Simulation summary

crystal & space group & case & functional & remark & result \\
\hline
Cs2ZnSi & Cmcm & -3% biaxial strain in the (001) plane, other dimensions held & BEEF-vdW & - & me* 0.48 m₀ \\
Bi₄SnS₇ & Cm, No. 8 & -3% uniaxial strain along [100] & HSE06 hybrid DFT & - & longest S bond length in the first coordination shell 3.167 angstrom; mean ε_trans 0.901 % \\
AcLi₂NaSb₂ & P-3m1, No. 164 & - & B1WC & - & theoretical minimum direct energy gap 1.580 eV \\
Ru₂TaZrBa₄O₁₂ & R-3m, No. 166 & +0.5% biaxial strain in the (0001) plane & DFT (PBEsol) & doubtful: the average over energy may be far from the value at the Fermi level itself, and can even change the other way & D(E) averaged from about 0.4 eV below to about 0.4 eV above EF 0.294 states/eV per atom; DOS spin polarization near EF -63.30 % \\